Computed values

compound, symmetry, system, method, remark, result
InAl2Cu3Se6, No. 5, -, TASK, -, direction-averaged hole mass mh (harmonic mean) 0.631 m₀
Mg2Si3O8, C2/m, -, PBEsol, -, direction-averaged hole mass mh (harmonic mean) 2.887 m₀; isotropic shear modulus μ (Hill approximation) 82.75 GPa; Hill-averaged Young's modulus 215.8 GPa; ν (Hill average) 0.304; vL (polycrystal) 8.957 km s⁻¹
WSSe, No. 6, "atomically thin sheet, thickness 1 layer", rVV10, -, direction-averaged hole mass mh (harmonic mean) 0.449 m₀
CuScSSe, No. 12, -, LDA, -, direction-averaged hole mass mh (harmonic mean) 0.339 m₀
WMgO4, No. 88, -, PBEsol, doubtful, direction-averaged hole mass mh (harmonic mean) 1.801 m₀
Ga2TeSe, No. 186, -, r²SCAN+D3(BJ), -, direction-averaged hole mass mh (harmonic mean) 0.279 m₀
Ga2CdSiAs4, No. 121, -, r2SCAN, -, direction-averaged hole mass mh (harmonic mean) 0.126 m₀; isotropic shear modulus μ (Hill approximation) 40.97 GPa; Hill-averaged Young's modulus 102.9 GPa; single-crystal elastic constant C11 109.0 GPa; single-crystal elastic constant C12 49.92 GPa; single-crystal elastic constant C13 52.28 GPa
InScS3, No. 36, -, LDA, -, direction-averaged hole mass mh (harmonic mean) 0.496 m₀